{"compound": "B-Nb2O5", "space_group": "C2/c", "system": "Ce on Nb's site", "method": "G0W0 from r2SCAN + r2SCAN relaxation energies", "remark": "less sure for a partly filled d or f shell; the host's gap is unsure; a doubtful quasiparticle; not converged with the cell's size; not checked against measurements", "transition level ε(3+/2+) measured from the VBM [eV]": 1.15, "transition level ε(2+/−) measured from the VBM [eV]": 1.06}
{"compound": "GaAs (gallium arsenide)", "system": "Mo interstitial defect, net spin 2 μB at charge +2 and 1 μB at charge +1", "method": "DD-r2SCAN", "transition level ε(2+/+) measured from the VBM [eV]": 0.37, "transition level ε(2+/+) measured down from the CBM [eV]": 0.97}
{"compound": "an extra Sr atom in amorphous Si2N2O", "system": "mean over cells' lowest sites", "method": "r²SCAN", "remark": "not checked against measurements; a learned potential made the glass; the guest binds to a flaw of the glass in some cells", "transition level ε(2+/0) measured from the VBM [eV]": 1.70}
{"compound": "α-CaF2", "system": "substitutional Br impurity at the F site", "method": "r2SCAN with HSE06 band edges", "remark": "a charge may not be stable; the host's gap may be too narrow; the carriers probably lie mostly on the host's atoms", "transition level ε(0/−) measured from the VBM [eV]": 9.39, "transition level ε(0/−) measured down from the CBM [eV]": 0.06}